| crystal | symmetry | method | remark | formation energy per atom [eV per atom] |
|---|---|---|---|---|
| rhombohedral EuTlSSe | R3m, no. 160 | r²SCAN | doubtful: it includes the strain energy of another functional's geometry | -1.41 |